Q: What does DFT (r2SCAN) give for cubic Cr3V (space group Fm-3m)?
A: The first-neighbor distance r(Cr–Cr) is 2.55 angstrom and the closest V–Cr contact distance is 2.55 angstrom.

Q: What does DFT (r2SCAN) give for cubic Ru2Y (space group Fd-3m)?
A: The Im ε_inter at ħω = 0.5 eV is 76, the Im ε_inter at ħω = 0.75 eV is 65, the Im ε_inter at ħω = 1 eV is 55, the Im ε_inter at ħω = 1.25 eV is 48, the Im ε_inter at ħω = 1.5 eV is 61 and the Im ε_inter at ħω = 2 eV is 39.

Q: What does r2SCAN+rVV10 give for tetragonal Pa2LiKSe5 (space group I4/mcm)?
A: The V/N is 25.2 Å3/atom.

Q: What does DFT (r2SCAN) give for orthorhombic Ni2Fe3 (space group Immm)?
A: The absorption cross section per unit volume of a small sphere in water from 400 to 700 nm is 14 μm²/μm³ and the absorption cross section per unit volume of a small sphere in water from 700 to 1350 nm is 5.3 μm²/μm³.

Q: What does r2SCAN+U+rVV10 give for rhombohedral V3NaCl8 (space group R-3m)?
A: The magnetic polarization J is 0.35 T and the DOS spin polarization at E_F is 100 %.

Task: estimate the r2SCAN+rVV10 result for monoclinic C14H12Br2O2 (space group C2/c).
Answer: closest C–H contact distance 1.08 angstrom, closest C–O contact distance 1.36 angstrom, first-neighbor distance r(C–C) 1.38 angstrom and closest C–Br contact distance 1.90 angstrom

Task: estimate the r2SCAN+rVV10 result for tetragonal Ba4SbSe2 (space group I41/amd).
Answer: average Bader charge of Ba 1.27 e, average Bader charge of Sb -2.07 e and average Bader charge of Se -1.51 e

Q: What does r2SCAN+rVV10 give for triclinic C28H26N4O4 (space group P-1)?
A: The mean Bader basin volume V_Bader of C is 10.3 Å³, the mean Bader basin volume V_Bader of H is 6.0 Å³, the mean Bader basin volume V_Bader of O is 17.7 Å³ and the mean Bader basin volume V_Bader of N is 14.9 Å³.